Calculated properties

formula; system; functional; remark; Ga 1s binding energy shift without final-state effects, relative to the Ga average in the defect-free film [eV]; change in the atom's initial-state Ga 1s binding energy on introducing the defect [eV]
amorphous In-Ga-Zn oxide (In:Ga:Zn = 1:2:1); "Ga atom (bonded to 5 O; 3.93 Å from the defect) at an O vacancy holding one H (charge -1; as H on metal; the missing O was bonded to 2 In and 1 Ga; nearest metals Zn at 1.6 Å, Ga at 1.7 Å, In at 2.3 Å, In at 2.5 Å and In at 3.7 Å)"; r²SCAN; "not checked against measurements; a learned potential made the glass; metals trap two of the electrons, and in HSE06 such forms are almost never as stable as charge +1; without the cell's charged background, about 0.2 eV higher per unit of positive charge; with the core hole its sign may differ"; 0.08; 0.06
amorphous Ga-Zn oxide (Ga:Zn = 5:1); "Ga atom (bonded to 5 O; to 4 O without the defect; 2.81 Å from the defect) at interstitial H (charge +1; as a hydroxyl; nearest metals Ga at 2.3 Å, Ga at 2.8 Å, Ga at 2.9 Å, Zn at 2.9 Å and Ga at 3.1 Å)"; r²SCAN; "not checked against measurements; a learned potential made the glass; without the cell's charged background, about 0.2 eV higher per unit of positive charge; with the core hole its sign may differ"; -0.15; 0.03
indium gallium oxide (amorphous, 1 In per 5 Ga); "Ga atom (bonded to 4 O; 3.91 Å from the defect) at an O vacancy (charge +2; the missing O was bonded to 1 In and 2 Ga; nearest metals Ga at 2.5 Å, In at 2.7 Å, In at 3.4 Å, Ga at 3.6 Å and Ga at 3.7 Å)"; r²SCAN; "not checked against measurements; a learned potential made the glass; includes a lasting rearrangement of the glass; without the cell's charged background, about 0.2 eV higher per unit of positive charge; with the core hole its sign may differ"; -0.15; -0.24